First-principles data

Ca2AlTiSi2O9F (1 1 0) surface (#1), 2 O termination above 2 O and Ca2AlTiSi2OF, from the bulk band edges; hybrid DFT (HSE06); ionization potential 8.32 eV
SrCaCoF7 (Pnma), (100) surface, ending in F over CaF4, from the bulk band edges; hybrid DFT (HSE06); ionization potential 9.75 eV
Cu2Al2Se3S (1 1 0) surface (#5), S termination above Al, from the bulk band edges; DFT (r2SCAN); ionization potential 5.47 eV
Sb3O4Cl (P2/c), (210) surface, ending in SbOCl over Sb, from the bulk band edges; hybrid DFT (HSE06); ionization potential 6.69 eV